Simulation summary

Formula	Symmetry	Case	Theory	Remark	Result
4H-carborundum	P63mc	(F_C + C_Si) complex, 4H polytype, charge +2, spin 1/2, on the hexagonal site of Si and the quasi-cubic site of C, about Cs symmetry, nucleus: F with 2 Si at 1.89 Å, part of the defect, 2.7 Å from the atom with the most spin	r²SCAN on HSE06 geometries	-	net spin within the atom's Voronoi cell 0.027 electrons
baddeleyite-type hafnium dioxide	-	(Sr_Hf + Nb_Hf) complex, charge 0, spin 1/2, about C1 symmetry, nucleus: Hf with 7 O at 2.02 to 2.46 Å, 2.03 Å from the atom with the most spin	PBEsol on HSE06 geometries	this charge is never the stable one	net spin within the atom's Voronoi cell -0.010 electrons
ordered Hf0.5Zr0.5O2	Pc	(Y_Hf + Al_Hf) complex, polar orthorhombic phase, Hf and Zr in alternate (001) planes, charge -1, spin 1/2, about C1 symmetry, nucleus: Hf with 7 O at 2.06 to 2.22 Å, 3.63 Å from the atom with the most spin	DFT-HSE06	this charge is never the stable one	net spin within the atom's Voronoi cell -0.001 electrons; d contribution to the site's PAW-sphere spin magnetisation -0.001 electrons